Simulation summary

Cd3BeSe4 [I-42m] by PET-MAD-S 1.6 (machine-learned potential) → volume 25.3 Å³ per atom
Ga2Te3 [I41md], -1.5% biaxial strain in the (001) plane by HISS → calculated energy gap 1.83 eV [lab value: unstrained Ga2Te3 (sphalerite, F-43m): band gap 1.35 eV (298 K)]
BeCd3S4 [P-43m] by M08-HX → calculated lowest direct bandgap 4.864 eV
Ga3Al2P3Se3 [Pm] by DFT (PBEsol) (remark: doubtful) → total (electronic + ionic) dielectric constant 11.3